With r2SCAN molecular dynamics, we obtain for the recoil ejection of F from the surface of bare p(2×2) buckled-dimer (100) surface of silicon modified by adding 1.7 HF per square nanometer (PKA: outermost F with 1 F–Si bond to the surface, direction: outward normal, cell: 1.18 nm², temperature: 0 K) (remark: this method missed its lab check on differences between elements' cohesive energies) a minimum recoil energy for ejection of 6.71 eV and a ratio of threshold recoil energy to frozen-atom removal energy of 1.16.
Calculations on the recoil ejection of Si from the surface of bare α-quartz SiO2(0001), closed by siloxane bridges (kick along the outward normal to the Si atom, which has 4 Si-O bonds to the surface and lies 0.63 Å below the highest atom, 1.44 nm² cell at 0 K) with r2SCAN molecular dynamics (remark: not checked against measurements) yield a minimum recoil energy for ejection of 25.6 eV and a ratio of threshold recoil energy to frozen-atom removal energy of 1.23.